DFT results

1. V2Ti2O7(0 1 0) surface (P-1, No. 2), 15.0 Å film: GGA-PBEsol IP 5.16 eV
2. Ba5LaO6 (C2/m), neutral Ba vacancy (site 3 of 3), 36-atom cell: v2-sregTM D(E) averaged from about 0.4 eV below to about 0.4 eV above EF 0.118 states/eV per atom
3. Sr12SiGe3O4 (Pm, No. 6): GGA-PBEsol (remark: doubtful: the gap is so narrow that the bands may be inverted) average electron effective mass 0.12 m_e
4. CuSn4 (Ccce, No. 68): GGA-PBEsol E_form -0.03 eV per atom
5. BaCuAs (P63/mmc, No. 194), V_{As}^0 defect, 24-atom cell: r2SCAN meta-GGA average outward breathing displacement of the defect's nearest neighbours 0.335 Å, maximum change in position of a host atom 0.335 Å
6. In3AlP2As2 (C2, No. 5), Cu_{i}^0 defect, 32-atom cell: HSE06 hybrid DFT computed largest energy gap near the Fermi level 1.236 eV, computed energy gap between occupied and unoccupied states 0.000 eV
7. Bi2Ge3O9 (P63/m, No. 176), W_{Ge} defect, 1 in 6: DD-r²SCANH computed largest energy gap near the Fermi level 3.979 eV, computed energy gap between occupied and unoccupied states 3.979 eV
8. Al2SiSe(1 1 0) surface (I-42d, No. 122), 4.0 Å film: HSE06 hybrid DFT electron affinity 3.69 eV
9. AuAg2Sn (P4/mmm, No. 123), Ag_{Au}^0 defect, 32-atom cell, from the pure elements: GGA-PBEsol defect formation energy 0.15 eV
10. Ba2CaUO6 (P21/c, No. 14), Ba_{U}^0 defect, 40-atom cell: r2SCAN meta-GGA total spin moment ms of the cell 3.996 μB, largest atomic spin magnetic moment 0.466 μB
11. YIrSn(0 0 1) surface (Pnma, No. 62), 4.0 Å film: HSE06 hybrid DFT (remark: doubtful: it includes the strain energy of another functional's geometry) specific surface energy 1.22 J/m^2
12. Zr6SiSb2 (P31m), Ta substituting for Zr (12-fold site), 1 in 18: r²SCAN+SOC (remark: doubtful: it includes the strain energy of another functional's geometry) ΔE_sub 0.96 eV
13. BaAgI3(0 0 1) surface (C2/m, No. 12), 15.2 Å film: optB88-vdW IP 5.50 eV
14. Zr5AgSn3 (P63/mcm, No. 193), Ga_{Sn} defect, 8.33% Ga: GGA-PBEsol D(E) averaged from about 0.4 eV below to about 0.4 eV above EF 0.716 states/eV per atom
15. Ba2TaAs3 (Cmcm, No. 63), Cu_{i}^0 defect, 24-atom cell: HSE06 hybrid DFT D(E) averaged from about 0.4 eV below to about 0.4 eV above EF 0.196 states/eV per atom
16. NbRu6Al5(0 0 1) surface (Immm, No. 71), 6.4 Å film: r2SCAN meta-GGA vacuum work function 4.67 eV